Compound, Space group, Functional, Energy of mixing from HgTe and MgTe in the F-43m structure [meV/atom]
MgHgTe2, P-4m2, Hartree-Fock+SOC, 2.622